Calculations on the gas-phase reaction BH2(tBu) → BH2 + tBu with a collision-limit estimate on CCSD(T)//PBE0-D3(BJ) (remark: not checked against measurements) yield a log10 of an upper bound on the high-pressure rate constant in s⁻¹ (200 °C) of -25.1, a log10 of an upper bound on the high-pressure rate constant in s⁻¹ (300 °C) of -17.4 and a log10 of an upper bound on the high-pressure rate constant in s⁻¹ (400 °C) of -12.0.